Simulation summary

| Formula | Space group | measured | Method | Result |
|---|---|---|---|---|
| GaSc3O6 | R-3, No. 148 | - | HSE06, with r2SCAN's spin-orbit correction | computed photodiode band gap 6.26 eV |
| tellurantimony (antimony tritelluride) | - | density = 6.5 g/cm³ (300 K) | r2SCAN+D4 | mass per unit volume 6.28 g/cm^3; decomposition energy ΔEd (compound minus competing phases) -36 meV per atom |